{"formula": "the gas-phase reaction AlBr3(OH2) → AlBr3 + H2O", "xc": "ωB97M-V//PBE0-D3(BJ)", "remark": "this method missed its lab check", "bond dissociation enthalpy at 298 K [kJ/mol]": 106.4, "Gibbs energy of reaction at 298 K and 1 bar [kJ/mol]": 68, "Gibbs energy of reaction at 500 K and 1 bar [kJ/mol]": 42, "Gibbs energy of reaction at 700 K and 1 bar [kJ/mol]": 16}
{"formula": "gas-phase reaction GeH2Br2 → GeH2Br + Br", "xc": "r2SCAN-D4//PBE0-D3(BJ)", "bond dissociation enthalpy at 298 K [kJ/mol]": 329.1}
{"formula": "the gas-phase reaction Al(guan)3 → Al(guan)2 + guan", "case": "guan: N,N'-diisopropyl-2-dimethylamidoguanidinato", "xc": "ωB97M(2)//PBE0-D3(BJ)", "remark": "not checked against measurements", "bond dissociation enthalpy at 298 K [kJ/mol]": 442.0}
{"formula": "gas-phase reaction BCl2I → BCl2 + I", "xc": "PBE0-D3(BJ)", "remark": "not checked against measurements", "bond dissociation enthalpy at 298 K [kJ/mol]": 326.4, "reaction entropy at 298 K and 1 bar [J/(mol K)]": 132}
{"formula": "gas-phase reaction Ir(hfac)(chd) → Ir(chd) + hfac", "case": "chd: 1,3-cyclohexadiene, hfac: hexafluoroacetylacetonato", "xc": "r2SCAN-D4//PBE0-D3(BJ)", "remark": "not checked against measurements", "bond dissociation enthalpy at 298 K [kJ/mol]": 529.1}
{"formula": "the gas-phase reaction MgCpH → MgCp + H", "xc": "r2SCAN-D4//PBE0-D3(BJ)", "remark": "not checked against measurements", "bond dissociation enthalpy at 298 K [kJ/mol]": 285.6}
{"formula": "the gas-phase reaction LaCl2(NMe2) → LaCl2 + NMe2", "xc": "PBE0-D3(BJ)", "remark": "not checked against measurements", "bond dissociation enthalpy at 298 K [kJ/mol]": 355.8, "reaction entropy at 298 K and 1 bar [J/(mol K)]": 171}
{"formula": "the gas-phase reaction AlF3(PH3) → AlF3 + PH3", "xc": "r2SCAN-D4//PBE0-D3(BJ)", "remark": "this method missed its lab check", "bond dissociation enthalpy at 298 K [kJ/mol]": 87.0}
{"formula": "gas-phase reaction NbF4(NiPr2) → NbF4 + NiPr2", "xc": "ωB97M(2)//PBE0-D3(BJ)", "remark": "not checked against measurements", "bond dissociation enthalpy at 298 K [kJ/mol]": 312.3}
{"formula": "the gas-phase reaction Cu(acac)(OH2) → Cu(acac) + H2O", "case": "acac: acetylacetonato", "xc": "r2SCAN-D4//PBE0-D3(BJ)", "remark": "this method missed its lab check", "bond dissociation enthalpy at 298 K [kJ/mol]": 76.3}
{"formula": "the gas-phase reaction GaH3(NMe3) → GaH3 + NMe3", "xc": "CCSD(T)//PBE0-D3(BJ)", "bond dissociation enthalpy at 298 K [kJ/mol]": 112.8}
{"formula": "gas-phase reaction AlH2(SiH3) → AlH2 + SiH3", "xc": "ωB97M(2)//PBE0-D3(BJ)", "remark": "not checked against measurements", "bond dissociation enthalpy at 298 K [kJ/mol]": 291.6}
{"formula": "the gas-phase reaction Ru(OAc)3 → Ru(OAc)2 + OAc", "xc": "ωB97M-V//PBE0-D3(BJ)", "remark": "not checked against measurements", "bond dissociation enthalpy at 298 K [kJ/mol]": 331.1, "Gibbs energy of reaction at 298 K and 1 bar [kJ/mol]": 272, "Gibbs energy of reaction at 500 K and 1 bar [kJ/mol]": 231, "Gibbs energy of reaction at 700 K and 1 bar [kJ/mol]": 191}
{"formula": "gas-phase reaction Si(CH2SiMe3)(OMe)3 → Si(OMe)3 + CH2SiMe3", "xc": "ωB97M(2)//PBE0-D3(BJ)", "bond dissociation enthalpy at 298 K [kJ/mol]": 417.3}
{"formula": "gas-phase reaction Mo(CO)5 → Mo(CO)4 + CO", "xc": "r2SCAN-D4//PBE0-D3(BJ)", "remark": "this method missed its lab check", "bond dissociation enthalpy at 298 K [kJ/mol]": 167.2}
{"formula": "gas-phase reaction AuCl(PF3) → AuCl + PF3", "xc": "r2SCAN-D4//PBE0-D3(BJ)", "remark": "this method missed its lab check", "bond dissociation enthalpy at 298 K [kJ/mol]": 252.7}
{"formula": "the gas-phase reaction SiF(NMe2)3 → SiF(NMe2)2 + NMe2", "xc": "ωB97M(2)//PBE0-D3(BJ)", "remark": "not checked against measurements", "bond dissociation enthalpy at 298 K [kJ/mol]": 428.7}
{"formula": "gas-phase reaction Ag(Me-amd) → Ag + Me-amd", "case": "Me-amd: N,N'-dimethylacetamidinato", "xc": "CCSD(T)//PBE0-D3(BJ)", "remark": "not checked against measurements; the program warned about an electronic state", "bond dissociation enthalpy at 298 K [kJ/mol]": 212.9}
{"formula": "the gas-phase reaction RuCpH(CO)2 → RuCp(CO)2 + H", "xc": "ωB97M-V//PBE0-D3(BJ)", "remark": "not checked against measurements", "bond dissociation enthalpy at 298 K [kJ/mol]": 313.5, "Gibbs energy of reaction at 298 K and 1 bar [kJ/mol]": 278, "Gibbs energy of reaction at 500 K and 1 bar [kJ/mol]": 253, "Gibbs energy of reaction at 700 K and 1 bar [kJ/mol]": 228}
{"formula": "the gas-phase reaction Os(CO)5 → Os(CO)4 + CO", "xc": "ωB97M-V//PBE0-D3(BJ)", "remark": "this method missed its lab check; may be wrong, to judge by measurements", "bond dissociation enthalpy at 298 K [kJ/mol]": 179.9, "Gibbs energy of reaction at 298 K and 1 bar [kJ/mol]": 133, "Gibbs energy of reaction at 500 K and 1 bar [kJ/mol]": 100, "Gibbs energy of reaction at 700 K and 1 bar [kJ/mol]": 67}
{"formula": "gas-phase reaction BCl(NMe2)2 → BCl(NMe2) + NMe2", "xc": "r2SCAN-D4//PBE0-D3(BJ)", "remark": "not checked against measurements", "bond dissociation enthalpy at 298 K [kJ/mol]": 425.0}
{"formula": "the gas-phase reaction SeMe(NiPr2) → SeMe + NiPr2", "xc": "ωB97M(2)//PBE0-D3(BJ)", "remark": "not checked against measurements", "bond dissociation enthalpy at 298 K [kJ/mol]": 202.5}
{"formula": "gas-phase reaction Mo(NEt2)5 → Mo(NEt2)4 + NEt2", "xc": "r2SCAN-D4//PBE0-D3(BJ)", "remark": "not checked against measurements", "bond dissociation enthalpy at 298 K [kJ/mol]": 106.0}
{"formula": "gas-phase reaction InH2Me → InH2 + Me", "xc": "PBE0-D3(BJ)", "remark": "not checked against measurements", "bond dissociation enthalpy at 298 K [kJ/mol]": 260.9, "reaction entropy at 298 K and 1 bar [J/(mol K)]": 138}
{"formula": "gas-phase reaction NHI2 → NI2 + H", "xc": "ωB97M-V//PBE0-D3(BJ)", "remark": "not checked against measurements", "bond dissociation enthalpy at 298 K [kJ/mol]": 364.7, "Gibbs energy of reaction at 298 K and 1 bar [kJ/mol]": 332, "Gibbs energy of reaction at 500 K and 1 bar [kJ/mol]": 308, "Gibbs energy of reaction at 700 K and 1 bar [kJ/mol]": 284}
{"formula": "gas-phase reaction NHBr2 → NHBr + Br", "xc": "PBE0-D3(BJ)", "remark": "not checked against measurements", "bond dissociation enthalpy at 298 K [kJ/mol]": 156.9, "reaction entropy at 298 K and 1 bar [J/(mol K)]": 130}
{"formula": "gas-phase reaction Y(NCO)3 → Y(NCO)2 + NCO", "xc": "PBE0-D3(BJ)", "remark": "not checked against measurements", "bond dissociation enthalpy at 298 K [kJ/mol]": 503.5, "reaction entropy at 298 K and 1 bar [J/(mol K)]": 166}
{"formula": "the gas-phase reaction SeH(vinyl) → SeH + vinyl", "xc": "CCSD(T)//PBE0-D3(BJ)", "remark": "not checked against measurements", "bond dissociation enthalpy at 298 K [kJ/mol]": 304.9}
{"formula": "the gas-phase reaction NbF4(OMe) → NbF4 + OMe", "xc": "ωB97M-V//PBE0-D3(BJ)", "remark": "not checked against measurements", "bond dissociation enthalpy at 298 K [kJ/mol]": 365.8, "Gibbs energy of reaction at 298 K and 1 bar [kJ/mol]": 314, "Gibbs energy of reaction at 500 K and 1 bar [kJ/mol]": 276, "Gibbs energy of reaction at 700 K and 1 bar [kJ/mol]": 238}
{"formula": "gas-phase reaction AlMe2(OEt) → AlMe(OEt) + Me", "xc": "CCSD(T)//PBE0-D3(BJ)", "remark": "not checked against measurements", "bond dissociation enthalpy at 298 K [kJ/mol]": 344.3}
{"formula": "gas-phase reaction AlMe2(tBu) → AlMe2 + tBu", "xc": "ωB97M-V//PBE0-D3(BJ)", "remark": "not checked against measurements", "bond dissociation enthalpy at 298 K [kJ/mol]": 297.8, "Gibbs energy of reaction at 298 K and 1 bar [kJ/mol]": 246, "Gibbs energy of reaction at 500 K and 1 bar [kJ/mol]": 210, "Gibbs energy of reaction at 700 K and 1 bar [kJ/mol]": 174}
{"formula": "gas-phase reaction Rh(acac)(C4H6) → Rh(C4H6) + acac", "case": "C4H6: butadiene, acac: acetylacetonato", "xc": "ωB97M(2)//PBE0-D3(BJ)", "remark": "not checked against measurements", "bond dissociation enthalpy at 298 K [kJ/mol]": 452.9}